Calculated properties

compound	space group	system	theory	no. of unpaired e⁻ (charge 0)	no. of unpaired e⁻ (charge -1)
ordered W0.875Mo0.125Se2	P-6m2, hexagonal	point defect V_Se, crystallographic site 6n, (x, y, z) = (0.5, 0.5, 0.37)	r2SCAN+rVV10 with HSE06 band edges	0.00	1